Computed values

rhombohedral Sb₄S₃ (#166), -2% biaxial strain in the (0001) plane | r2SCAN+rVV10 | E_strain: 4.641 meV atom⁻¹ | average in-plane stress (σxx + σyy)/2 (tensile > 0): -1.482 GPa
orthorhombic La₃NbO₇ (#63), +3.6% shear strain between [001] and [100] | r2SCAN | E_strain: 5.501 meV atom⁻¹ | shear stress: 3.261 GPa
monoclinic In₃PAsSb (#6), -2% biaxial strain in the (001) plane | PET-OMAD-S (machine-learned potential) | E_strain: 7.801 meV atom⁻¹ | average in-plane stress (σxx + σyy)/2 (tensile > 0): -2.171 GPa
Ag2SiO3 (P212121), -0.8% uniaxial strain along [010] | MACE-MPA-0+D3(BJ) (machine-learned potential) | E_strain: 0.094 meV atom⁻¹ | uniaxial stress σ (positive in tension): -0.268 GPa